When BaCa2LaPt (P4/mmm, #123) is calculated with r2SCAN, the partial DOS of Ba 5d states at EF per eV and Ba atom is 1.14, the partial DOS of Ca 3d states at EF per eV and Ca atom is 0.38, the partial DOS of La 5d states at EF per eV and La atom is 0.80, the partial DOS of La 4f states at EF per eV and La atom is 0.098 and the partial DOS of Pt 5d states at EF per eV and Pt atom is 0.087.

We ran r2SCAN on Pd8AgAl2 (Immm, #71) and found that its partial DOS of Pd 4d states at EF per eV and Pd atom is 0.36, its partial DOS of Ag 4d states at EF per eV and Ag atom is 0.11 and its partial DOS of Al 3p states at EF per eV and Al atom is 0.31.

We ran r2SCAN on Sc3ZrSn2 (P-4m2, #115) and found that its partial DOS of Sc 3d states at EF per eV and Sc atom is 0.32, its partial DOS of Zr 4d states at EF per eV and Zr atom is 0.20, its partial DOS of Sn 5s states at EF per eV and Sn atom is 0.002 and its partial DOS of Sn 5p states at EF per eV and Sn atom is 0.15.

When La2Ir5AlB2 (P4/mbm, #127) is calculated with r2SCAN, the partial DOS of La 5d states at EF per eV and La atom is 0.12, the partial DOS of La 4f states at EF per eV and La atom is 0.020, the partial DOS of Ir 5d states at EF per eV and Ir atom is 0.33, the partial DOS of Al 3p states at EF per eV and Al atom is 0.078 and the partial DOS of B 2p states at EF per eV and B atom is 0.11.

When V3Ge (P4/mmm) is calculated with r2SCAN, the partial DOS of V 3d states at EF per eV and V atom is 1.06, the partial DOS of Ge 4s states at EF per eV and Ge atom is 0.008 and the partial DOS of Ge 4p states at EF per eV and Ge atom is 0.13.

We ran r2SCAN on Cu3Zn4 (P63/m, #176) and found that its partial DOS of Cu 3d states at EF per eV and Cu atom is 0.085 and its partial DOS of Zn 3d states at EF per eV and Zn atom is 0.007.

When Y3Se (P-6m2, #187) is calculated with r2SCAN+rVV10, the partial DOS of Y 4d states at EF per eV and Y atom is 0.77 and the partial DOS of Se 4p states at EF per eV and Se atom is 0.055.

We ran r2SCAN on Y2AgIn3 (Fmmm) and found that its partial DOS of Y 4d states at EF per eV and Y atom is 0.94, its partial DOS of Ag 4d states at EF per eV and Ag atom is 0.077, its partial DOS of In 5s states at EF per eV and In atom is 0.016 and its partial DOS of In 5p states at EF per eV and In atom is 0.30.

When BaGdB12 (P4/mmm, #123) is calculated with r2SCAN, the partial DOS of Ba 5d states at EF per eV and Ba atom is 0.11, the partial DOS of Gd 5d states at EF per eV and Gd atom is 0.35, the partial DOS of Gd 4f states at EF per eV and Gd atom is 0.18 and the partial DOS of B 2p states at EF per eV and B atom is 0.042.

When Ca2Pd3Al9 (C2/c, #15) is calculated with r2SCAN, the partial DOS of Ca 3d states at EF per eV and Ca atom is 0.26, the partial DOS of Pd 4d states at EF per eV and Pd atom is 0.064 and the partial DOS of Al 3p states at EF per eV and Al atom is 0.14.

When Ca3Cu2Zn9 (Immm, #71) is calculated with r2SCAN, the partial DOS of Ca 3d states at EF per eV and Ca atom is 0.52, the partial DOS of Cu 3d states at EF per eV and Cu atom is 0.075 and the partial DOS of Zn 3d states at EF per eV and Zn atom is 0.006.

When TbPuPBr2 (P3m1, #156) is calculated with r2SCAN+rVV10, the partial DOS of Tb 5d states at EF per eV and Tb atom is 0.37, the partial DOS of Pu 6d states at EF per eV and Pu atom is 0.26, the partial DOS of Pu 5f states at EF per eV and Pu atom is 0.92, the partial DOS of P 3p states at EF per eV and P atom is 0.020 and the partial DOS of Br 4p states at EF per eV and Br atom is 0.025.

We ran r2SCAN on Zr2Co6C (Fm-3m) and found that its partial DOS of Zr 4d states at EF per eV and Zr atom is 0.031, its partial DOS of Co 3d states at EF per eV and Co atom is 0.39 and its partial DOS of C 2p states at EF per eV and C atom is 0.069.

When Ca6Au3Zn (P21/m, #11) is calculated with r2SCAN, the partial DOS of Ca 3d states at EF per eV and Ca atom is 0.52, the partial DOS of Au 5d states at EF per eV and Au atom is 0.032 and the partial DOS of Zn 3d states at EF per eV and Zn atom is 0.006.

We ran r2SCAN on Y3Sc (Cmcm, #63) and found that its partial DOS of Y 4d states at EF per eV and Y atom is 0.78 and its partial DOS of Sc 3d states at EF per eV and Sc atom is 0.79.

We ran r2SCAN on Fe2CrGe (F-43m) and found that its partial DOS of Fe 3d states at EF per eV and Fe atom is 0.28, its partial DOS of Cr 3d states at EF per eV and Cr atom is 0.58, its partial DOS of Ge 4s states at EF per eV and Ge atom is 0.016 and its partial DOS of Ge 4p states at EF per eV and Ge atom is 0.095.

When Ni2PdSb6 (P-31m, #162) is calculated with r2SCAN, the partial DOS of Ni 3d states at EF per eV and Ni atom is 0.31, the partial DOS of Pd 4d states at EF per eV and Pd atom is 0.27, the partial DOS of Sb 5s states at EF per eV and Sb atom is 0.068 and the partial DOS of Sb 5p states at EF per eV and Sb atom is 0.30.

We ran r2SCAN+rVV10 on Li3PaNp2Te6 (C2/m, #12) and found that its partial DOS of Pa 6d states at EF per eV and Pa atom is 0.45, its partial DOS of Pa 5f states at EF per eV and Pa atom is 2.62, its partial DOS of Np 6d states at EF per eV and Np atom is 0.62, its partial DOS of Np 5f states at EF per eV and Np atom is 0.32, its partial DOS of Te 5s states at EF per eV and Te atom is 0.005 and its partial DOS of Te 5p states at EF per eV and Te atom is 0.054.

We ran r2SCAN on NbIr (P21/m, #11) and found that its partial DOS of Nb 4d states at EF per eV and Nb atom is 0.68 and its partial DOS of Ir 5d states at EF per eV and Ir atom is 0.36.

When Y7IrSe5 (Cmc21, #36) is calculated with r2SCAN+rVV10, the partial DOS of Y 4d states at EF per eV and Y atom is 0.56, the partial DOS of Ir 5d states at EF per eV and Ir atom is 0.21 and the partial DOS of Se 4p states at EF per eV and Se atom is 0.069.

When Sr3Rh2Ga (Pnma, #62) is calculated with r2SCAN, the partial DOS of Sr 4d states at EF per eV and Sr atom is 0.41, the partial DOS of Rh 4d states at EF per eV and Rh atom is 0.39, the partial DOS of Ga 4s states at EF per eV and Ga atom is 0.087 and the partial DOS of Ga 4p states at EF per eV and Ga atom is 0.42.

We ran r2SCAN on Ba3Rh2In3 (Cmcm, #63) and found that its partial DOS of Ba 5d states at EF per eV and Ba atom is 0.55, its partial DOS of Rh 4d states at EF per eV and Rh atom is 0.57, its partial DOS of In 5s states at EF per eV and In atom is 0.042 and its partial DOS of In 5p states at EF per eV and In atom is 0.72.

We ran r2SCAN on Ni2IrPd (P4/mmm, #123) and found that its partial DOS of Ni 3d states at EF per eV and Ni atom is 0.74, its partial DOS of Ir 5d states at EF per eV and Ir atom is 0.92 and its partial DOS of Pd 4d states at EF per eV and Pd atom is 0.60.

We ran r2SCAN on Ti8GeSi7 (P-1, #2) and found that its partial DOS of Ti 3d states at EF per eV and Ti atom is 0.41, its partial DOS of Ge 4s states at EF per eV and Ge atom is 0.003, its partial DOS of Ge 4p states at EF per eV and Ge atom is 0.045 and its partial DOS of Si 3p states at EF per eV and Si atom is 0.042.

When Ti2Ir2GaAl (P-6m2, #187) is calculated with r2SCAN, the partial DOS of Ti 3d states at EF per eV and Ti atom is 0.56, the partial DOS of Ir 5d states at EF per eV and Ir atom is 0.33, the partial DOS of Ga 4s states at EF per eV and Ga atom is 0.033, the partial DOS of Ga 4p states at EF per eV and Ga atom is 0.16 and the partial DOS of Al 3p states at EF per eV and Al atom is 0.21.

When K3Ag2F7 (Ccce) is calculated with r2SCAN, the partial DOS of Ag 4d states at EF per eV and Ag atom is 0.77 and the partial DOS of F 2p states at EF per eV and F atom is 0.16.

When Ta2Ni9Au (P4/mmm, #123) is calculated with r2SCAN, the partial DOS of Ta 5d states at EF per eV and Ta atom is 0.17, the partial DOS of Ni 3d states at EF per eV and Ni atom is 0.21 and the partial DOS of Au 5d states at EF per eV and Au atom is 0.20.

We ran r2SCAN on Nb2MnFe3 (R-3m, #166) and found that its partial DOS of Nb 4d states at EF per eV and Nb atom is 0.83, its partial DOS of Mn 3d states at EF per eV and Mn atom is 0.80 and its partial DOS of Fe 3d states at EF per eV and Fe atom is 0.50.

When MnPd4Ag (Pmmm, #47) is calculated with r2SCAN, the partial DOS of Mn 3d states at EF per eV and Mn atom is 0.099, the partial DOS of Pd 4d states at EF per eV and Pd atom is 0.41 and the partial DOS of Ag 4d states at EF per eV and Ag atom is 0.053.

We ran r2SCAN on PdRh2Te2 (Ibam) and found that its partial DOS of Pd 4d states at EF per eV and Pd atom is 0.14, its partial DOS of Rh 4d states at EF per eV and Rh atom is 0.39, its partial DOS of Te 5s states at EF per eV and Te atom is 0.031 and its partial DOS of Te 5p states at EF per eV and Te atom is 0.19.

When Ca2CuGe (P21/m, #11) is calculated with r2SCAN, the partial DOS of Ca 3d states at EF per eV and Ca atom is 0.36, the partial DOS of Cu 3d states at EF per eV and Cu atom is 0.072, the partial DOS of Ge 4s states at EF per eV and Ge atom is 0.025 and the partial DOS of Ge 4p states at EF per eV and Ge atom is 0.58.

We ran r2SCAN on Mg3RhIn3 (P63/mmc, #194) and found that its partial DOS of Rh 4d states at EF per eV and Rh atom is 0.48, its partial DOS of In 5s states at EF per eV and In atom is 0.094 and its partial DOS of In 5p states at EF per eV and In atom is 0.43.